formula & space group & case & method & calculated minimum direct energy gap [eV] & experimental value \\
\hline
CuPt-ordered InGaAs2 & R3m & (11-20) surface, 10.4 Å film & GGA-PBEsol & 0.799 & Ga0.5In0.5As (alloy, F-43m): band gap = 0.72 eV (polycrystal, 300 K, direct, n = 5e16 to 2.5e18 cm-3, photoconductivity) \\